[PBE] calcium monosilicide [Fm-3m]: volumetric mass density = 2.033 g cm⁻³, average nearest-neighbor distance ⟨dNN⟩ = 3.031 Å, lattice constant a = 6.062 Å, closest interatomic contact involving calcium = 3.031 Å; vs expt.: CaSi (orthorhombic, Cmcm): density 2.39 g/cm³ (298 K)
[PBE0@PBE] Sb3GaSe4Te2, 2D sheet, under an in-plane biaxial strain of +3%: calculated VBM–CBM gap = 1.40 eV
[PBEsol] Sn2GeSiO8 [Cmmm], (010) in-plane biaxial strain of -1.5%, no out-of-plane cell relaxation: ε(0) = 13.0
[LDA] Nb3MoRu5Co3 [Pmm2]: electronic DOS in a window of about ±0.4 eV centered on the Fermi energy = 1.032 states/eV per atom